{"compound": "NH2/NH-terminated β-Si3N4(0001) (6.0 NH2 nm⁻², 6.0 NH nm⁻²)", "system": "band of the Si-N stretch of NH2 bonded to Si (mixed with the motion of the slab's own bonds; 2 modes per cell) at the reacting site before the step N-H* + Hf(MeCp)2Me(OMe) → N-Hf(MeCp)2(OMe)* + CH4, slab model with a cell area of 1.5 nm²", "method": "r2SCAN+rVV10", "remark": "such values missed their lab check in r2SCAN+rVV10", "harmonic wavenumber of the lowest mode in the band [cm^-1]": 834, "position of the band's highest-lying mode in the harmonic approximation [cm^-1]": 841, "ν̃_harm (E ⊥ surface) [cm^-1]": 841, "harmonic wavenumber ν̃ probed by an in-plane electric field [cm^-1]": 835}
{"compound": "otherwise H-covered Ge(110)", "system": "band of the Ge-H stretch of GeH bonded to three Ge (3 modes per cell) at the reacting site after the step H2S(g) → SH* + H* (at two bonded surface atoms (bare Ge and bare Ge)), 1.4 nm² cell", "method": "r2SCAN+rVV10", "remark": "the product may have lower forms", "harmonic wavenumber of the lowest mode in the band [cm^-1]": 2037, "position of the band's highest-lying mode in the harmonic approximation [cm^-1]": 2081}
{"compound": "amorphous SiO2 surface model (OH coverage = 4.1 nm⁻²)", "system": "band of the bend of OH bonded to Si (mixed with the Si-O stretch of OH bonded to Si; the 3rd highest in wavenumber of 4 such; 2 modes per cell), slab model with a cell area of 1.5 nm²", "method": "r2SCAN+rVV10", "remark": "such values missed their lab check in r2SCAN+rVV10; one small patch, and a learned potential made the glass", "harmonic wavenumber of the lowest mode in the band [cm^-1]": 985, "position of the band's highest-lying mode in the harmonic approximation [cm^-1]": 997, "ν̃_harm (E ⊥ surface) [cm^-1]": 995, "harmonic wavenumber ν̃ probed by an in-plane electric field [cm^-1]": 987}
{"compound": "Si(100)-(2×1):H,NH2 (one of each per dimer, NH2 at the same end of every dimer in a row)", "system": "band of the symmetric C-H stretch of CH3 bonded to Si (3 modes per cell) at the reacting site after the step N-H* + SiMe3(NMe2) → N-SiMe3* + HNMe2, slab model with a cell area of 1.2 nm²", "method": "r2SCAN+rVV10", "remark": "the product may have lower forms", "harmonic wavenumber of the lowest mode in the band [cm^-1]": 2999, "position of the band's highest-lying mode in the harmonic approximation [cm^-1]": 3014}